| Compound | System | Theory | Remark | ΔE_seg (reference: solute at its most stable site in bulk Mo, negative = favourable) [eV] |
|---|---|---|---|---|
| interstitial C at the asymmetric 35.4° grain boundary (1 -4 1)/(-11 -4 5) (Σ27) in bcc Mo | site ranked 7 of 67 from the most stable by a learned potential, 0.79 solute atoms per nm² | DFT-r2SCAN | not checked against measurements | -2.06 |